Calculated properties

cubic Ir [Fm3̄m], fluorine substitutional | PBEsol + defect scattering theory | residual resistivity in the dilute limit 4.81 μΩ cm per at.%
trigonal Al₃Pt₂ [P3̄m1], chlorine in an interstitial position | RPBE + defect scattering theory (remark: not checked against measurements; a host atom left its site as it relaxed; spin-orbit coupling would change it) | residual resistivity in the dilute limit (averaged over directions) 40.9 μΩ cm per at.%